Calculated properties

| compound | case | theory | remark | result |
|---|---|---|---|---|
| CH3CHI adsorbed on Mo(110) precovered with 5.3 I per nm² | 1.12 nm² cell | RPBE//rev-vdW-DF2 | the same calculation in rev-vdW-DF2 missed its lab check on clean surfaces; the layer rearranges into a higher form than its reference, and a lower one may exist | formation energy relative to CH4(g), HI(g) and H2(g) 3.26 eV |
| CH3CH2CH2 adsorbate on the Al/Ru-terminated RuAl(110) facet | - | optB88-vdW//rev-vdW-DF2 | the same calculation in rev-vdW-DF2 missed its lab check | formation energy relative to CH4(g) and H2(g) 1.41 eV |
| CH2CHCH2 adsorbed on the (100) facet of NiAl with Al as the terminating layer | - | rev-vdW-DF2 | this method missed its lab check | formation energy relative to CH4(g) and H2(g) 1.32 eV |
| Si(CH3)3 adsorbed on Al/Cu-terminated θ-CuAl2(101) | - | r²SCAN+rVV10//rev-vdW-DF2 | the same calculation in rev-vdW-DF2 missed its lab check | formation energy relative to CH4(g), SiH4(g) and H2(g) 0.21 eV |
| an O vacancy near the interface of SiO2 on Si(110) | 3.4 Å into the amorphous SiO2 from interface 2, at a site bonded to 2 Si, Fermi level at the VBM of Si, against O2 molecules | DFT (r2SCAN) | one site in one model; its rebonding leaves an atom further out short of a bond; not checked against measurements | defect formation energy E_f for q = +2 6.17 eV |
| V_O near the interfaces of SiO2 on the two polar faces of 4H-SiC | interface 2 of a-SiO2 with the carbon face, (000-1), of 4H-SiC, depth 1.7 Å in the SiO2, site bonded to 2 Si, EF at VBM(4H-SiC), chemical potential from isolated O2 | HISS | one site in one model; involves a charge that breaks a bond of the interface's own; not checked against measurements | defect formation energy E_f for q = -1 8.99 eV; defect formation energy E_f for q = -2 12.87 eV |
| SiH3SiHSiH3 adsorbed on Ru/Si-terminated CsCl-type RuSi(110) precovered with 6.2 CO per nm² | 0.97 nm² cell | RPBE//rev-vdW-DF2 | the same calculation in rev-vdW-DF2 missed its lab check on clean surfaces; an adsorbed state may be short-lived | formation energy relative to SiH4(g) and H2(g) 0.68 eV |
| Ga vacancy near the pseudomorphic Al0.25Ga0.75N/GaN(0001) interface | 4.2 Å into the GaN from interface 2, the N face, (000-1), of GaN against Al0.25Ga0.75N, at a site bonded to 4 N, Fermi level at the VBM of GaN, against α-Ga | hybrid DFT (HSE06) | one site in one model; the defect moves or rebonds away from this site; a hybrid's energy for a metal is a doubtful reference; not checked against measurements | defect formation energy E_f for q = +4 5.14 eV; defect formation energy E_f for q = +2 6.20 eV |
| Al(CH3)* on Al/Rh-terminated RhAl(110) with 6.9 Al(CH3)/nm² preadsorbed | surface cell area 1.01 nm² | RPBE//rev-vdW-DF2 | the same calculation in rev-vdW-DF2 missed its lab check on clean surfaces | ΔEf (vs. Al(s), CH4(g), H2(g)) 0.85 eV; weakening of adsorption relative to the clean surface (positive if weaker) 1.49 eV |
| interstitial O in amorphous InGaZnO4 | at a site where it rests at charge 0 as a peroxide ion, with O bonded to Ga at 1.94 Å, Ga at 2.32 Å, and O bonded to Ga at 1.89 Å, Zn at 2.27 Å, Zn at 2.36 Å, Fermi level at the conduction band minimum, against ½O2 | DFT (r2SCAN) | a learned potential made the glass; not checked against measurements, and a related check on crystals missed; a single hole may be bound too weakly; one site in one model | E^f (q = -1) 0.26 eV |
| vacant As site close to the coherent, pseudomorphic In0.5Al0.5As/In0.5Ga0.5As(001) interface | 3.7 Å into the In0.5Ga0.5As from interface 1, at a site bonded to 2 Ga + 2 In, Fermi level at the VBM of In0.5Ga0.5As, against grey As | DFT (r2SCAN) | one site in one model; the defect moves or rebonds away from this site; not converged with the cell's size; not checked against measurements | defect formation energy E_f for q = -3 4.93 eV |
| SiBr adsorbed on Si-terminated ZrSi2(021) (c < a < b) | - | r²SCAN+rVV10//rev-vdW-DF2 | the same calculation in rev-vdW-DF2 missed its lab check | formation energy relative to SiH4(g), HBr(g) and H2(g) -1.82 eV |
| Zn_Hf near the a-HfO2/a-InGa3Zn2O8 interface | depth 0.9 Å in a-HfO2 from interface 2, CN(O) = 6, EF at the a-InGa3Zn2O8 VBM, chemical potentials from hcp Zn and hcp Hf | HISS | one site in one model; includes a wider rearrangement of the stack; not converged with the cell's size; a hybrid's energy for a metal is a doubtful reference; not checked against measurements | defect formation energy E_f for q = +2 6.43 eV; defect formation energy E_f for q = +1 8.09 eV |
| Ga vacancy near the interface of SiO2 on polar Al0.25Ga0.75N | 3.2 Å into the Al0.25Ga0.75N from interface 1, the metal face, (0001), of Al0.25Ga0.75N against SiO2, at a site bonded to 4 N, Fermi level at the VBM of Al0.25Ga0.75N, against α-Ga | HISS | one site in one model; a broken-symmetry spin state; a hybrid's energy for a metal is a doubtful reference; not checked against measurements | defect formation energy E_f for q = +1 6.29 eV |
| SiH3SiH2(ads) on Mo3Si(110) (Si-term., 3.0 CO/nm² preadsorbed) | surface cell area 1.35 nm² | r²SCAN+rVV10//rev-vdW-DF2 | the same calculation in rev-vdW-DF2 missed its lab check on clean surfaces; an adsorbate has partly split | formation energy relative to SiH4(g) and H2(g) -2.05 eV; weakening of adsorption relative to the clean surface (positive if weaker) 0.02 eV |
| H interstitial near the Ge(111) interface with GeO2 | 2.2 Å into the amorphous GeO2 from interface 1, bonded to 1 O at charge +1, bonded to 1 O at charge -1, Fermi level at the VBM of Ge, against H2 molecules | HISS | one site in one model; the H stays a proton, with its electrons on the stack's own atoms; not checked against measurements | defect formation energy E_f for q = 0 0.67 eV |
| an O vacancy near the interface of HfO2 on GaN(0001) | 3.7 Å into the amorphous HfO2 from interface 1, the Ga face, (0001), of GaN against HfO2, at a site bonded to 3 Hf, Fermi level at the VBM of GaN, against O2 molecules | DFT (r2SCAN) | one site in one model; includes a wider rearrangement of the stack; not converged with the cell's size; a lower structure may be missing; not checked against measurements | defect formation energy E_f for q = +2 -0.08 eV |
| P replacing In near the interface between pseudomorphic In0.5Ga0.5As and the InP(001) substrate | 1.0 Å into the InP from interface 1, at a site bonded to 2 As + 2 P, Fermi level at the VBM of In0.5Ga0.5As, against black P and tetragonal In | DFT (r2SCAN) | one site in one model; not checked against measurements | defect formation energy E_f for q = +2 2.13 eV; defect formation energy E_f for q = +1 2.31 eV; defect formation energy E_f for q = 0 2.69 eV; defect formation energy E_f for q = -1 3.61 eV |
| Si vacancy near the SiO2 interface with fully relaxed (001)-oriented Si0.25Ge0.75 | 0.2 Å into the amorphous SiO2 from interface 1, at a site bonded to 2 O + 2 Si, Fermi level at the VBM of Si0.25Ge0.75, against Si | HISS | one site in one model; the defect moves or rebonds away from this site; includes a wider rearrangement of the stack; not checked against measurements | defect formation energy E_f for q = -1 3.14 eV |
| In on Al's site near the interface of Al2O3 on As-terminated In0.5Ga0.5As(001) | 1.3 Å into the amorphous Al2O3 from interface 1, the upper As-terminated (001) face of In0.5Ga0.5As against Al2O3, at a site bonded to 4 O, Fermi level at the VBM of In0.5Ga0.5As, against tetragonal In and fcc Al | HISS | one site in one model; a hybrid's energy for a metal is a doubtful reference; not checked against measurements | defect formation energy E_f for q = 0 3.07 eV |
| interstitial H near the Si3N4/GaN interfaces on both polar faces | 2.3 Å into the GaN from interface 1, the Ga face, (0001), of GaN against Si3N4, bonded to 1 N at charge +1, bonded to 2 Ga at charge -1, Fermi level at the VBM of GaN, against H2 molecules | HISS | one site in one model; not checked against measurements | defect formation energy E_f for q = +1 -1.23 eV; defect formation energy E_f for q = 0 3.09 eV; defect formation energy E_f for q = -1 5.38 eV |
| Hf(CH3) adsorbed on Hf/N-terminated HfN(100) | - | r²SCAN+rVV10//rev-vdW-DF2 | the same calculation in rev-vdW-DF2 missed its lab check | ΔEf (vs. Hf(s), CH4(g), H2(g)) 1.44 eV |
| O_i near the SiO2/GaN(1-100) interface | 0.5 Å into the amorphous SiO2 from interface 1, bonded to 2 Si at charge 0, bonded to 2 Si at charge -2, Fermi level at the VBM of GaN, against O2 molecules | hybrid DFT (HSE06) | one site in one model; the defect moves or rebonds away from this site; not converged with the cell's size; not checked against measurements | defect formation energy E_f for q = -2 4.47 eV |
| SiH2CH3(ads) on NiSi2(111) (Si-term., 1.7 PF3/nm² preadsorbed) | surface cell area 1.15 nm² | rev-vdW-DF2 | this method missed its lab check on clean surfaces; an adsorbed state may be short-lived | formation energy relative to CH4(g), SiH4(g) and H2(g) -0.58 eV; weakening of adsorption relative to the clean surface (positive if weaker) -0.08 eV |